the gas-phase protolysis WF6 + (CH3)2NNH2 → W(CH3N(CH3)NH)F5 + HF / r²SCAN-D4//ωB97X-D3(BJ) (remark: the same calculation in ωB97M-V missed its lab check on transition metals' reaction enthalpies) / enthalpy of reaction at 298 K: 0.0 kJ mol⁻¹